Calculations on Rh2B [Pbcn] (spin-orbit: if heavy) with anisotropic Eliashberg theory in r2SCAN yield an anisotropic Eliashberg Tc (r2SCAN, with any spin-orbit correction) of 0.5 K. Calculations on InAl3O6 [R3] (carriers: electrons) with full matrix elements in PBEsol, on HSE06's bands yield a μn computed using full matrix elements of 200 cm²/Vs.